DFT results

Crystal & Symmetry & Case & experimental value & Theory & Remark & Result \\
\hline
BaRu$_{2}$As$_{2}$ & - & (101)-oriented film, about 8 Å thick (on the ordered crystal's own axes), with Sb for the outermost As & - & DFT (LDA) & - & density of states within about 0.2 eV of the Fermi level 1.013 states/eV per atom \\
orthorhombic La$_{3}$IrO$_{7}$ & Cmcm, no. 63 & - & - & DFT-r2SCAN & - & energy of formation -2.86 eV per atom \\
trigonal Pd$_{2}$Te$_{2}$SeS & P3m1, no. 156 & two-dimensional crystal, 3 layers & - & rev-vdW-DF2 & - & density of states within about 0.2 eV of the Fermi level 0.406 states/eV per atom \\
tetragonal Sr$_{2}$MnO$_{3}$F(100) & P4/nmm, no. 129 & 7.6 Å film & - & r2SCAN+rVV10 & not the ground state & electron affinity 3.32 eV \\
triclinic Te$_{5}$S & P1, no. 1 & - & - & HSE06+D3(BJ) & - & energy of formation 0.02 eV per atom \\
tetragonal PtCu(001) & I4$_{1}$/amd, no. 141 & 9.5 Å film & - & r2SCAN+SOC & - & work function 5.34 eV \\
IrPdZnSn & I-4m2 & (100) surface, 8.3 Å film & - & DFT (LDA) & - & work function 4.50 eV \\
tetragonal Ti$_{2}$W(110) & I4/mmm, no. 139 & 11.3 Å film & - & DFT-HSE06 & doubtful: it includes the strain energy of another functional's geometry & surface energy 2.30 J/m² \\
monoclinic Sc$_{4}$FeCoSi$_{2}$Ge$_{2}$ & Cm, no. 8 & - & - & SevenNet-0 (machine-learned potential) & - & energy of formation -0.85 eV per atom \\
delafossite YCuO$_{2}$ & R-3m, no. 166 & Sn atom occupying an Y lattice site, 1 in 7 & undoped YCuO2 (phase not stated): optical gap 3.5 eV & SCAN & - & theoretical widest gap near the Fermi level 1.136 eV; theoretical gap between filled and empty levels 0.372 eV \\
trigonal Ti$_{3}$Al$_{3}$Si$_{2}$C$_{4}$ & P-3m1, no. 164 & - & - & v2-sregTM & - & density of states within about 0.4 eV of the Fermi level 0.262 states/eV per atom \\
tetragonal ordered Ta$_{0.1}$Nb$_{0.9}$(110) & P4/mmm, no. 123 & 6.9 Å film & - & DFT-PBEsol & - & work function 4.73 eV \\
tetragonal Sc$_{5}$RhAg$_{4}$(101) & P4/mmm, no. 123 & 6.5 Å film & - & DFT-PBEsol & - & work function 3.44 eV \\
Cs2MgCl4 & I4/mmm & (100) surface, 5.1 Å film & - & DFT-HSE06 & - & electron affinity 1.15 eV \\
tetragonal MgNiP(100) & P4/nmm, no. 129 & 5.6 Å film & - & SCAN+rVV10 & doubtful: it includes the strain energy of another functional's geometry & surface energy 1.35 J/m² \\
Ga4Al3As7 & C2 & neutral O interstitial, 28-atom cell, from the pure elements & - & SCAN & doubtful: it includes the strain energy of another functional's geometry & defect formation energy -1.81 eV \\